First-principles data

Crystal	Space group	Case	Method	Remark	Isotropic HFCC of ²⁹Si [MHz]	Anisotropic ²⁹Si hyperfine constant b (A∥ = a + 2b) [MHz]
diamond cubic silicon	Fd-3m, no. 227	nearest-neighbor Sb_Si–v_Si pair, charge -2, spin 1/2, about D3d symmetry, nucleus: Si with 4 Si at 2.36 to 2.38 Å, 3.95 Å from the atom with the most spin, mean of 6 alike	PBEsol on HSE06 geometries	probably depends on the cell's size; sensitive to the k-mesh; rough, as it's sensitive to the k-mesh; the isotropic part lacks core polarization	-2.62	-0.84